Calculated properties

formula, space group, case, method, result
In4P3Cl3, P-1, "+2% biaxial strain in the (001) plane, other dimensions held", PBE+D3(BJ), "near-Fermi-level density of states (DOS, window half-width ≈ 0.2 eV) 0.381 states/eV per atom; strain energy Es 4.555 meV per atom; average in-plane stress (tensile positive) 1.493 GPa"
MgReSbBi, I4/mmm, at 2 GPa, optB88-vdW, "near-Fermi-level density of states (DOS, window half-width ≈ 0.2 eV) 0.791 states/eV per atom"